compound	symmetry	method	result
Lu2FeGa6	Fm-3m	PBE	formation energy -0.41 eV/atom
Rb<sub>2</sub>VCl<sub>6</sub> (rubidium vanadium chloride)	I4/mmm	r2SCAN+U+rVV10	computed min. direct gap 0.93 eV